Formula & Symmetry & Case & Method & Remark & Result \\
\hline
In$_{5}$CuPd$_{4}$ & P3m1, No. 156 & (0001) plane strained biaxially by +2% & DFT-r2SCAN & - & N(E) within ~0.2 eV of E$_{F}$ 0.409 states/eV per atom; E$_{strained}$ − E$_{unstrained}$ 0.436 meV/atom; avg. in-plane stress (+ = tension) 0.452 GPa \\
V2CrCu & P4/mmm & - & DFT (LDA) & - & N(E) within ~0.2 eV of E$_{F}$ 0.955 states/eV per atom; mean Fermi velocity ⟨v$_{F}$⟩ 2.599 10⁵ m/s \\
Rh3Zn2Bi & P-3m1 & - & rSCAN & - & N(E) within ~0.2 eV of E$_{F}$ 0.495 states/eV per atom \\
TiCu$_{2}$Sr$_{2}$Se$_{5}$ & C2/m, No. 12 & - & optPBE-vdW & - & N(E) within ~0.2 eV of E$_{F}$ 0.237 states/eV per atom \\
Fe$_{3}$WSi$_{2}$ & P4/mmm, No. 123 & 3 GPa & r2SCAN+rVV10 & - & N(E) within ~0.2 eV of E$_{F}$ 0.398 states/eV per atom \\
VTiZrTe$_{6}$ & Cm, No. 8 & - & HSE06+D3(BJ) & not the ground state & N(E) within ~0.2 eV of E$_{F}$ 0.183 states/eV per atom; spin polarisation in the vicinity of the Fermi level 3.57 %; maximum site-projected spin moment 1.931 Bohr magnetons \\
AlCr$_{4}$W & F$\bar{4}$3m, No. 216 & - & DFT-PBEsol & - & N(E) within ~0.2 eV of E$_{F}$ 0.599 states/eV per atom \\
Ge4SiC & P3m1 & at 15 GPa & DFT-PBEsol & - & N(E) within ~0.2 eV of E$_{F}$ 0.239 states/eV per atom \\